First-principles data

Calculations on a surface Hf atom (bonded to 4 F and 4 O; 2.2 Å below the adsorbate-free surface's top heavy atom) beside intact adsorbed CF3COOH on fluorinated (-111) face of monoclinic-phase HfO2 carrying 18.3 fluorine atoms per square nanometer (adsorbed at an areal density of 0.76/nm²) with HSE06 ΔSCF on r²SCAN+rVV10 geometries (remark: its lab check passed, but had no case like this; the surface is metastable, as it has a lower form; a bond of the surface opens; less sure for a transition metal in a compound) yield a core-level Hf 4f7/2 binding-energy shift (relative to the substrate's own line) of 0.99 eV.